Calculated properties

diamond cubic Si in Fd-3m, interstitial Sc, in its lowest form at each charge; DFT-HSE06 (remark: the spin is unsure); lowest eigenvalue of the elastic dipole tensor in charge state +1, with the Fermi level at the VBM (positive for lattice expansion) 7.7 eV; second-largest principal value of the elastic dipole tensor P_ij at q = +1 with the Fermi level at the valence band edge (positive sign for expansion) 7.7 eV; largest eigenvalue of the defect force-dipole tensor at charge +1, with the Fermi level at the valence band edge (positive when the defect expands the lattice) 9.5 eV
wurtzite GaN in P63mc, interstitial Cr, in the lowest form on its migration path; DFT-r2SCAN (remark: the supercell may bias an open shell's anisotropy; not checked against measurements); lowest eigenvalue of the elastic dipole tensor in charge state +3, with the Fermi level at the VBM (positive for lattice expansion) 5.7 eV; second-largest principal value of the elastic dipole tensor P_ij at q = +3 with the Fermi level at the valence band edge (positive sign for expansion) 20.8 eV; largest eigenvalue of the defect force-dipole tensor at charge +3, with the Fermi level at the valence band edge (positive when the defect expands the lattice) 20.8 eV
cubic boron arsenide in F-43m, cubic, B-site vacancy paired with H at an interstitial site, ground-state configuration in each charge state; DFT-HSE06 (remark: not checked against measurements); lowest eigenvalue of the elastic dipole tensor in charge state -2, with the Fermi level at the VBM (positive for lattice expansion) 0.6 eV; second-largest principal value of the elastic dipole tensor P_ij at q = -2 with the Fermi level at the valence band edge (positive sign for expansion) 3.0 eV; largest eigenvalue of the defect force-dipole tensor at charge -2, with the Fermi level at the valence band edge (positive when the defect expands the lattice) 3.0 eV
HfZrO4 in Pc, N on O's site next to Si on Hf's site, an ordered alloy, in its lowest form at each charge; DFT-HSE06 (remark: the supercell may bias an open shell's anisotropy; not checked against measurements); lowest eigenvalue of the elastic dipole tensor in charge state +2, with the Fermi level at the VBM (positive for lattice expansion) -5.9 eV; second-largest principal value of the elastic dipole tensor P_ij at q = +2 with the Fermi level at the valence band edge (positive sign for expansion) 2.9 eV; largest eigenvalue of the defect force-dipole tensor at charge +2, with the Fermi level at the valence band edge (positive when the defect expands the lattice) 12.8 eV
zinc-blende SiGe, substitutional B on the Si site paired with a Si-site vacancy, alloy with ordered site occupancies, energetically preferred defect structure taken separately for each charge; DFT-HSE06 (remark: the spin is unsure; not checked against measurements); lowest eigenvalue of the elastic dipole tensor in charge state -1, with the Fermi level at the VBM (positive for lattice expansion) -14.7 eV; second-largest principal value of the elastic dipole tensor P_ij at q = -1 with the Fermi level at the valence band edge (positive sign for expansion) -13.2 eV; largest eigenvalue of the defect force-dipole tensor at charge -1, with the Fermi level at the valence band edge (positive when the defect expands the lattice) -12.5 eV
L12 scandium trialuminide in Pm-3m, cubic, Sc-on-Al antisite defect; DFT-r2SCAN (remark: not checked against measurements); algebraically smallest eigenvalue of P_ij, the elastic dipole tensor (positive if the crystal expands) 6.6 eV; intermediate eigenvalue of the elastic dipole tensor (positive for lattice expansion) 6.6 eV; largest principal value of the elastic dipole tensor (positive for lattice expansion) 7.3 eV
aluminum arsenide, Al-site vacancy, ground-state configuration in each charge state; DFT-r2SCAN (remark: the same atoms are lower as another defect; the spin is unsure; not checked against measurements); lowest eigenvalue of the elastic dipole tensor in charge state +1, with the Fermi level at the VBM (positive for lattice expansion) -1.0 eV; second-largest principal value of the elastic dipole tensor P_ij at q = +1 with the Fermi level at the valence band edge (positive sign for expansion) 1.5 eV; largest eigenvalue of the defect force-dipole tensor at charge +1, with the Fermi level at the valence band edge (positive when the defect expands the lattice) 1.5 eV
4H-silicon carbide, N at an interstitial site paired with O at an interstitial site, ground-state configuration in each charge state; DFT-r2SCAN (remark: not checked against measurements); lowest eigenvalue of the elastic dipole tensor in charge state -1, with the Fermi level at the VBM (positive for lattice expansion) 15.9 eV; second-largest principal value of the elastic dipole tensor P_ij at q = -1 with the Fermi level at the valence band edge (positive sign for expansion) 17.1 eV; largest eigenvalue of the defect force-dipole tensor at charge -1, with the Fermi level at the valence band edge (positive when the defect expands the lattice) 40.3 eV
cubic indium oxide, substitutional Fe on the In site, ground-state configuration in each charge state; DFT-r2SCAN (remark: the supercell may bias an open shell's anisotropy; not checked against measurements); lowest eigenvalue of the elastic dipole tensor in charge state +1, with the Fermi level at the VBM (positive for lattice expansion) -11.8 eV; second-largest principal value of the elastic dipole tensor P_ij at q = +1 with the Fermi level at the valence band edge (positive sign for expansion) -8.3 eV; largest eigenvalue of the defect force-dipole tensor at charge +1, with the Fermi level at the valence band edge (positive when the defect expands the lattice) -4.6 eV
CuAu-I ordered InGaAs2 in P-4m2, Si on In's site next to a vacancy of Ga, an ordered alloy, in its lowest form at each charge; DFT-HSE06 (remark: not checked against measurements); lowest eigenvalue of the elastic dipole tensor in charge state -2, with the Fermi level at the VBM (positive for lattice expansion) -13.5 eV; second-largest principal value of the elastic dipole tensor P_ij at q = -2 with the Fermi level at the valence band edge (positive sign for expansion) -12.3 eV; largest eigenvalue of the defect force-dipole tensor at charge -2, with the Fermi level at the valence band edge (positive when the defect expands the lattice) -9.3 eV
ferroelectric orthorhombic hafnium oxide, substitutional F on the O site paired with H at an interstitial site, ground-state configuration in each charge state; DD-r²SCAN (remark: the pair may not be bound; not checked against measurements); lowest eigenvalue of the elastic dipole tensor in charge state +2, with the Fermi level at the VBM (positive for lattice expansion) -2.0 eV; second-largest principal value of the elastic dipole tensor P_ij at q = +2 with the Fermi level at the valence band edge (positive sign for expansion) 5.6 eV; largest eigenvalue of the defect force-dipole tensor at charge +2, with the Fermi level at the valence band edge (positive when the defect expands the lattice) 7.2 eV
wurtzite AlN in P63mc, Mg on Al's site next to O on N's site, in its lowest form at each charge; DD-r²SCAN (remark: not checked against measurements); lowest eigenvalue of the elastic dipole tensor in charge state 0 (positive for lattice expansion) 2.7 eV; intermediate eigenvalue of the elastic dipole tensor in charge state 0 (positive for lattice expansion) 4.5 eV; largest principal value of the elastic dipole tensor in charge state 0 (positive for lattice expansion) 5.4 eV
beta-Si3N4 in P63/m, Cr on Si's site, in its lowest form at each charge; DD-r²SCAN (remark: the supercell may bias an open shell's anisotropy; not checked against measurements); lowest eigenvalue of the elastic dipole tensor in charge state -2, with the Fermi level at the VBM (positive for lattice expansion) 13.5 eV; second-largest principal value of the elastic dipole tensor P_ij at q = -2 with the Fermi level at the valence band edge (positive sign for expansion) 22.4 eV; largest eigenvalue of the defect force-dipole tensor at charge -2, with the Fermi level at the valence band edge (positive when the defect expands the lattice) 23.0 eV
tetragonal hafnium silicate in I4₁/amd, tetragonal, substitutional P on the Si site paired with an O-site vacancy, ground-state configuration in each charge state; DFT-HSE06 (remark: not checked against measurements); lowest eigenvalue of the elastic dipole tensor in charge state -1, with the Fermi level at the VBM (positive for lattice expansion) 1.4 eV; second-largest principal value of the elastic dipole tensor P_ij at q = -1 with the Fermi level at the valence band edge (positive sign for expansion) 1.6 eV; largest eigenvalue of the defect force-dipole tensor at charge -1, with the Fermi level at the valence band edge (positive when the defect expands the lattice) 5.0 eV
germanium, substitutional N, ground-state configuration in each charge state; DD-r²SCAN; lowest eigenvalue of the elastic dipole tensor in charge state -1, with the Fermi level at the VBM (positive for lattice expansion) -15.1 eV; second-largest principal value of the elastic dipole tensor P_ij at q = -1 with the Fermi level at the valence band edge (positive sign for expansion) -15.1 eV; largest eigenvalue of the defect force-dipole tensor at charge -1, with the Fermi level at the valence band edge (positive when the defect expands the lattice) 4.1 eV
alpha-quartz SiO2 in P3221, Al on Si's site, in its lowest form at each charge; DFT-r2SCAN (remark: not checked against measurements); lowest eigenvalue of the elastic dipole tensor in charge state -1, with the Fermi level at the VBM (positive for lattice expansion) 0.9 eV; second-largest principal value of the elastic dipole tensor P_ij at q = -1 with the Fermi level at the valence band edge (positive sign for expansion) 1.4 eV; largest eigenvalue of the defect force-dipole tensor at charge -1, with the Fermi level at the valence band edge (positive when the defect expands the lattice) 4.0 eV
MgO in Fm-3m, Tc on Mg's site, in its lowest form at each charge; DFT-r2SCAN (remark: the supercell may bias an open shell's anisotropy; not checked against measurements); lowest eigenvalue of the elastic dipole tensor in charge state +1, with the Fermi level at the VBM (positive for lattice expansion) 2.2 eV; second-largest principal value of the elastic dipole tensor P_ij at q = +1 with the Fermi level at the valence band edge (positive sign for expansion) 4.0 eV; largest eigenvalue of the defect force-dipole tensor at charge +1, with the Fermi level at the valence band edge (positive when the defect expands the lattice) 4.0 eV
indium phosphide, In-site vacancy, ground-state configuration in each charge state; DFT-HSE06; lowest eigenvalue of the elastic dipole tensor in charge state -2, with the Fermi level at the VBM (positive for lattice expansion) -8.9 eV; second-largest principal value of the elastic dipole tensor P_ij at q = -2 with the Fermi level at the valence band edge (positive sign for expansion) -5.3 eV; largest eigenvalue of the defect force-dipole tensor at charge -2, with the Fermi level at the valence band edge (positive when the defect expands the lattice) -5.3 eV
monoclinic IGZO in P2/m, monoclinic, Zn-on-Ga antisite defect paired with an O-site vacancy, ordered cation sublattice, most stable configuration taken separately for each charge state; DFT-HSE06 (remark: not checked against measurements); lowest eigenvalue of the elastic dipole tensor in charge state +1, with the Fermi level at the VBM (positive for lattice expansion) 3.3 eV; second-largest principal value of the elastic dipole tensor P_ij at q = +1 with the Fermi level at the valence band edge (positive sign for expansion) 4.6 eV; largest eigenvalue of the defect force-dipole tensor at charge +1, with the Fermi level at the valence band edge (positive when the defect expands the lattice) 8.2 eV
beta-gallium oxide, substitutional Mg on the Ga site paired with a Ga-site vacancy, at the lowest point of the migration energy curve; DFT-r2SCAN (remark: the pair may not be bound; a rival form or path lies close; not checked against measurements); lowest eigenvalue of the elastic dipole tensor in charge state -4, with the Fermi level at the VBM (positive for lattice expansion) 0.1 eV; second-largest principal value of the elastic dipole tensor P_ij at q = -4 with the Fermi level at the valence band edge (positive sign for expansion) 10.5 eV; largest eigenvalue of the defect force-dipole tensor at charge -4, with the Fermi level at the valence band edge (positive when the defect expands the lattice) 14.3 eV
α-alumina in R-3c, rhombohedral, substitutional W on the Al site, ground-state configuration in each charge state; DD-r²SCAN (remark: the supercell may bias an open shell's anisotropy; not checked against measurements); lowest eigenvalue of the elastic dipole tensor in charge state 0 (positive for lattice expansion) 15.1 eV; intermediate eigenvalue of the elastic dipole tensor in charge state 0 (positive for lattice expansion) 17.9 eV; largest principal value of the elastic dipole tensor in charge state 0 (positive for lattice expansion) 17.9 eV
rutile SnO2 in P42/mnm, Al on Sn's site, in its lowest form at each charge; HSEsol (remark: the supercell may bias an open shell's anisotropy; not checked against measurements); lowest eigenvalue of the elastic dipole tensor in charge state 0 (positive for lattice expansion) -13.5 eV; intermediate eigenvalue of the elastic dipole tensor in charge state 0 (positive for lattice expansion) -12.7 eV; largest principal value of the elastic dipole tensor in charge state 0 (positive for lattice expansion) -3.7 eV
anatase (titanium dioxide), substitutional F on the O site paired with substitutional Mg on the Ti site, ground-state configuration in each charge state; DFT-HSE06 (remark: not checked against measurements); lowest eigenvalue of the elastic dipole tensor in charge state -1, with the Fermi level at the VBM (positive for lattice expansion) 2.8 eV; second-largest principal value of the elastic dipole tensor P_ij at q = -1 with the Fermi level at the valence band edge (positive sign for expansion) 7.2 eV; largest eigenvalue of the defect force-dipole tensor at charge -1, with the Fermi level at the valence band edge (positive when the defect expands the lattice) 10.7 eV
rhombohedral perovskite lanthanum aluminate, O-site vacancy, ground-state configuration in each charge state; DFT-HSE06 (remark: rough, as the host's stress is far from linear; the supercell may bias an open shell's anisotropy; not checked against measurements); lowest eigenvalue of the elastic dipole tensor in charge state +1, with the Fermi level at the VBM (positive for lattice expansion) -3.3 eV; second-largest principal value of the elastic dipole tensor P_ij at q = +1 with the Fermi level at the valence band edge (positive sign for expansion) 0.3 eV; largest eigenvalue of the defect force-dipole tensor at charge +1, with the Fermi level at the valence band edge (positive when the defect expands the lattice) 0.6 eV